r²SCAN run on CsH₃F₄ (#167) (remark: has imaginary modes) finished: largest imaginary phonon frequency = -24 cm^-1, frequency of the highest phonon mode = 3212 cm^-1
r²SCAN run on Cu2Cr3TaS8 (R-3m) (remark: has imaginary modes) finished: largest imaginary phonon frequency = -40 cm^-1
r2SCAN+U run on CaFeTaO₅ (#15) (remark: has imaginary modes) finished: largest imaginary phonon frequency = -23 cm^-1, frequency of the highest phonon mode = 902 cm^-1
r²SCAN run on Cs₃PtH₅ (#127) (remark: has imaginary modes) finished: largest imaginary phonon frequency = -11 cm^-1, frequency of the highest phonon mode = 2079 cm^-1
r2SCAN+U run on InCrAsO₆ (#102) (remark: has imaginary modes) finished: largest imaginary phonon frequency = -16 cm^-1
r²SCAN run on hexagonal yttrium sulfofluoride (remark: has imaginary modes) finished: largest imaginary phonon frequency = -114 cm^-1, frequency of the highest phonon mode = 533 cm^-1
r2SCAN+U run on In₃CrF₆ (#225) (remark: has imaginary modes) finished: largest imaginary phonon frequency = -91 cm^-1, frequency of the highest phonon mode = 543 cm^-1, highest LO phonon frequency at Γ = 543 cm^-1
r²SCAN run on V3CAs (Cmcm) (remark: has imaginary modes) finished: largest imaginary phonon frequency = -61 cm^-1, frequency of the highest phonon mode = 762 cm^-1
r²SCAN run on Ca4Al6WO16 (I-43m) (remark: has imaginary modes) finished: largest imaginary phonon frequency = -71 cm^-1, frequency of the highest phonon mode = 995 cm^-1
r2SCAN+U run on BiFeF6 (R-3) (remark: has imaginary modes) finished: largest imaginary phonon frequency = -23 cm^-1, frequency of the highest phonon mode = 589 cm^-1, highest LO phonon frequency at Γ = 582 cm^-1
r²SCAN run on ScSnF₇ (#4) (remark: has imaginary modes) finished: largest imaginary phonon frequency = -32 cm^-1, frequency of the highest phonon mode = 668 cm^-1, highest LO phonon frequency at Γ = 665 cm^-1
r²SCAN run on Na₂LiAlH₆ (#225) (remark: has imaginary modes) finished: largest imaginary phonon frequency = -291 cm^-1, frequency of the highest phonon mode = 1702 cm^-1
r²SCAN run on dibarium silicate (#62) (remark: has imaginary modes) finished: largest imaginary phonon frequency = -13 cm^-1, frequency of the highest phonon mode = 957 cm^-1, highest LO phonon frequency at Γ = 957 cm^-1
r²SCAN run on cubic perovskite AgMgF₃ (#221) (remark: has imaginary modes) finished: largest imaginary phonon frequency = -114 cm^-1, frequency of the highest phonon mode = 603 cm^-1, highest LO phonon frequency at Γ = 603 cm^-1
r²SCAN run on CaC2-type barium dicarbide (remark: has imaginary modes) finished: largest imaginary phonon frequency = -105 cm^-1, frequency of the highest phonon mode = 1895 cm^-1
r2SCAN+U run on ScInMo₂O₈ (#164) (remark: has imaginary modes) finished: largest imaginary phonon frequency = -57 cm^-1, frequency of the highest phonon mode = 983 cm^-1